Calculated properties

reaction Rh(C2H4)2(acac)* → Rh(C2H4)2* + acac* on Rh(111) precovered with 11.4 Al per nm², 1.57 nm² cell, acac: acetylacetonate by rev-vdW-DF2 (remark: the layer has a lower arrangement that the search missed; the surface itself rearranges; the search may have missed a lower arrangement of the layer) → Rh-C bond length in the transition state (breaking bond) 2.69 Å, modulus of the imaginary harmonic frequency of the transition structure on a rigid slab 86 cm^-1, net charge on the adsorbate at the saddle point (Bader partitioning) -4.94 e, E_ZPE(TS) − E_ZPE(IS) -0.03 eV